First-principles data

non-crystalline Co85Ta15 | r2SCAN meta-GGA (remark: a learned potential made the glass) | density 10.778 g/cc | ⟨CN⟩ 12.495 | mean bond length 2.570 angstrom | formation energy 0.069 eV atom⁻¹
81.8SnO2·10.5In2O3·7.7SiO2 glass | r²SCAN+rVV10 (remark: a learned potential made the glass) | density 6.32 g/cc
amorphous Al58Y30Hf12 oxynitride with 24% N | r²SCAN+rVV10 (remark: a learned potential made the glass) | density 4.718 g/cc | modulus of elasticity in tension 138.095 GPa | average cation coordination 4.972 | mean bond length 2.051 angstrom | formation energy -2.963 eV atom⁻¹
Si0.87Zr0.13O0.918N0.721 glass | r²SCAN+rVV10 (remark: a learned potential made the glass) | density 3.042 g/cc | modulus of elasticity in tension 137.354 GPa | average cation coordination 4.185 | mean bond length 1.758 angstrom | formation energy -2.108 eV atom⁻¹